Crystal & Symmetry & Case & Theory & Remark & Surface energy [J/m^2] \\
\hline
(101) tetragonal MnAgS₂ surface & I4̄2d, #122 & alternative termination & r2SCAN & - & 0.5 \\
(0001) rhombohedral NiFe₃NbSc surface & R3m, #160 & - & r2SCAN & - & 2.3 \\
(100) monoclinic sodium trititanate surface & P2₁/m, #11 & - & r2SCAN & - & 0.6 \\
(110) orthorhombic AlGaMgO₄ surface & Imma, #74 & - & r2SCAN & - & 1.5 \\
(332) cubic Ge₃Sb₄O₁₂ surface & I4̄3d, #220 & - & r2SCAN & perhaps lowered by a distortion & 0.9 \\
(110) orthorhombic CdMgAs₄ surface & P222₁, #17 & - & r2SCAN & - & 0.6 \\
(101̄) triclinic As₁₅Te₂S₁₆Br₁₅ surface & P1, #1 & - & r²SCAN+rVV10 & - & 0.3 \\
Os4ZnGa6Si & P2 & (130) surface & r2SCAN & may be polar & 1.8 \\